Computed values

α-cristobalite SiO2(101) with 4.9 single silanols per nm², reaction O-W(NtBu)2(NMe2)* + O3 → O-W(NtBu)2(NMeCH2-OOOH)* (oxidant's insertion; following O-H* + W(NtBu)2(NMe2)2 → O-W(NtBu)2(NMe2)* + HNMe2; the grafted W is bonded to one O of the surface), 1.63 nm² cell; r²SCAN+rVV10; R(C-O) in the transition-state geometry, new bond 3.25 Å; R(H-O) in the transition-state geometry, new bond 1.29 Å; transition-state interatomic distance of the C–H bond broken in the reaction 1.28 Å; lower bound on the size of the imaginary frequency along the reaction coordinate at the TS 697 cm-1